| crystal | system | functional | remark | difference of the Ta 4f binding energy from that of gaseous TaF5 (the solid's counted from the Fermi level, and the gas's from the vacuum level) [eV] | core-level Ta 4f binding-energy shift (relative to the mean line inside the electrode without the defect) [eV] |
|---|---|---|---|---|---|
| TaC(001)/m-HfO2(001)/TaC(001) stack | Ta atom (bonded to 5 C at 2.14 to 2.33 Å; 2.2 Å from the defect's centre; in the electrode's outer plane) at an O vacancy (2.1 Å into the monoclinic HfO2(001) from the electrode's outer plane) in a stack | r²SCAN ΔSCF | atoms' shifts narrowly missed their lab check; one small model of the interface; the stack has a lower, rebuilt form; atoms move off their sites | -12.17 | -0.19 |